Computed values

Formula  System  Functional  Remark  Electric quadrupole coupling constant C_Q of the O-17 nucleus [MHz]  Electric field gradient asymmetry parameter
amorphous InGaZnO4  O atom (bonded to 1 In, 1 Ga and 1 Zn; 3.94 Å from the defect) at interstitial H (charge +1; as a hydroxyl; nearest metals Ga at 2.4 Å, Ga at 2.5 Å, In at 2.5 Å, In at 2.6 Å and Zn at 3.3 Å)  r²SCAN  such values missed their lab check; a learned potential made the glass  3.42  0.84